DFT results

| crystal | space group | system | functional | result |
|---|---|---|---|---|
| MgCaGe | Pnma | (100) surface plane, 11.1 Å film | r²SCAN+rVV10 | electron affinity χ 1.81 eV |
| Sn3Ir4La2Sb | C222 | Ba(La), 1 in 6 | DFT-r2SCAN | substitution energy E_sub 1.05 eV |